Simulation summary

interstitial O near the interface of amorphous Al2O3 on amorphous In3GaZn2O8, 2.6 Å into the amorphous In3GaZn2O8 from interface 2, bonded to 1 O + 1 Zn at charge +1, bonded to 1 Ga + 1 In + 1 Zn at charge -2; TASK (remark: one site in one model; shallow levels aren't counted; its depth differs with its charge); lowest-formation-energy charge state with the Fermi level at the valence band edge of amorphous In3GaZn2O8 0.00 e; most stable charge state when E_F lies at the CBM of a-In3GaZn2O8 -2 e